Computed values

Task: estimate the DFT-LDA result for LiH2N (Pccn) (remark: doubtful: it includes the strain energy of another functional's geometry).
Answer: energy relative to the I-4 structure 13.72 meV/atom

Task: estimate the PBEsol+D3 result for zinc thiogallate (ZnGa2S4) (Fd-3m, No. 227) (remark: doubtful: it includes the strain energy of another functional's geometry).
Answer: energy relative to the I-4 structure 67.23 meV/atom